| formula | symmetry | method | remark | energy of formation [eV/atom] |
|---|---|---|---|---|
| Mg5PbSSe5 | R3, #146 | vdW-DF3-opt2 | doubtful: it includes the strain energy of another functional's geometry | -1.14 |
| InSbTe4 | P-1, #2 | r2SCAN | doubtful: it includes the strain energy of another functional's geometry | -0.12 |
| TaVZr2Se8 | P-1, #2 | optB88-vdW | doubtful: it includes the strain energy of another functional's geometry | -1.11 |
| CeNiAlGa3 | Cmcm | LDA | doubtful: it includes the strain energy of another functional's geometry | -0.54 |
| HfZr2Pt4Bi4 | Ama2, #40 | MACE-MPA-0+D3(BJ) (machine-learned potential) | - | -0.58 |
| V6MoFe | Cmmm, #65 | LAK | doubtful: it includes the strain energy of another functional's geometry | 0.04 |
| SrPbSn2O6 | P4/nbm, #125 | r2SCAN | - | -2.06 |
| Hf3Pt2NiGe3 | P3m1, #156 | LDA | doubtful: it includes the strain energy of another functional's geometry | -0.93 |